Computed values

c-Si, Sb_Si-Te_Si associate, most stable configuration of each charge state; HSE06 hybrid DFT (remark: a charge isn't stable at this strain); E_f(ε) − E_f(0) for charge state q = 0, biaxial strain ε = +2% in the (001) plane, most favorable orientation: -415 meV